| Compound | Symmetry | System | lab value | Method | Photon energy at which the absorption coefficient reaches 10 μm⁻¹ [eV] | R(589 nm) [%] | n at 589 nm | k at 589 nm | n at 193 nm | k at 193 nm |
|---|---|---|---|---|---|---|---|---|---|---|
| monoclinic ZnN6 | #5 | at p = 6 GPa | - | TPSSh | 4.201 | 13.45 | 2.158 | 0.000 | 2.795 | 1.960 |
| rhombohedral Sr2CaAsPO8 | #160 | - | - | hybrid DFT (HSE06) | 7.506 | 7.179 | 1.732 | 0.000 | 1.979 | 0.000 |
| chalcopyrite AGSe | - | shear strain of +1.12% between the [001] and [110] directions | unstrained AgGaSe2 (chalcopyrite, I-42d): refractive index 2.57 | DFT (PBEsol) | 1.778 | 35.26 | 3.600 | 1.042 | 1.844 | 2.121 |
| InScB2N4 | P3m1 | on the lattice of InAlB2N4 | - | DFT (PBEsol) | 2.913 | 23.65 | 2.891 | 0.081 | 2.527 | 1.403 |
| rhombohedral Bi6O8Se | #148 | in the Bi6O8S lattice | - | DFT (r2SCAN) | 2.834 | 24.11 | 2.930 | 0.000 | 1.918 | 1.519 |
| SrCaP4O8 | Cm | - | - | mBJ | 5.010 | 7.435 | 1.750 | 0.000 | 1.906 | 0.270 |
| monoclinic InAl2As3 | #9 | - | - | DFT (PBEsol) | 2.214 | 37.99 | 4.188 | 0.316 | 1.033 | 2.510 |
| downeyite (selenium dioxide) | - | shear strain of +4.5% between the [110] and [001] directions | unstrained SeO2 (P42/mbc): refractive index 1.76 (at 589 nm) | HSE06+D3(BJ) | 5.452 | 11.35 | 2.016 | 0.000 | 2.746 | 1.201 |
| rhombohedral LuAlB2O6 | #148 | +2.4% (0001) biaxial strain | - | hybrid DFT (HSE06) | 8.008 | 7.020 | 1.721 | 0.000 | 1.908 | 0.000 |
| monoclinic ordered Al2Te0.5Se2.5 | #5 | - | - | evGW0@PBEsol | 3.197 | 29.46 | 3.372 | 0.092 | 2.603 | 2.781 |
| hexagonal LiICl2 | #194 | at p = 2 GPa | - | DFT (PBEsol) | 3.180 | 17.93 | 2.465 | 0.085 | 1.649 | 0.308 |
| tetragonal SrPbZn2Cl8 | #82 | - | - | DFT (PBEsol) | 4.339 | 12.85 | 2.117 | 0.000 | 1.838 | 0.790 |